Simulation summary

| formula | system | functional | bonded Si–N distance [angstrom] | smallest bonded Si–C distance [angstrom] | longest Si–C bond [angstrom] | z − z(top heavy atom of the adsorbate-free surface) [angstrom] |
|---|---|---|---|---|---|---|
| adsorbate-free Cu (100) facet | Si atom (bonded to N and 3 C) of intact adsorbed SiMe3(NMe2), coverage = 0.99/nm2 | r²SCAN+rVV10 | 1.80 | 1.86 | 1.88 | 3.5 |